First-principles data

Calculations on CF$_2$ adsorbed on Si-CH$_3$-terminated a-SiO$_2$ (4.1 Si-CH$_3$ nm⁻²) (associative (non-dissociative) adsorption at 0.69 nm⁻²) with r2SCAN+rVV10 (remark: not checked against measurements; one small patch, and a learned potential made the glass; at best metastable, as a reacted form is lower in r2SCAN+rVV10) yield an adsorption energy, defined as E(adsorbate/surface) − E(surface) − E(free adsorbate) of -0.36 eV.